Computed values

amorphous Al0.41Hf0.22Zr0.21Si0.16O1.795 by r2SCAN with HSE06's shift (remark: a learned potential made the glass) → theoretical Tauc gap 5.42 eV, refractive index at 633 nm 1.870
amorphous Al0.85Y0.15O1.5 by r2SCAN with HSE06's shift (remark: a learned potential made the glass) → theoretical Tauc gap 5.86 eV, refractive index at 633 nm 1.727
amorphous Zr0.81Hf0.12Mg0.07O1.93 by r2SCAN with HSE06's shift (remark: a learned potential made the glass) → theoretical Tauc gap 5.11 eV, refractive index at 633 nm 2.156
Hf0.6Zn0.4Ox glass by r2SCAN with HSE06's shift (remark: a learned potential made the glass) → theoretical Tauc gap 4.68 eV, refractive index at 633 nm 2.052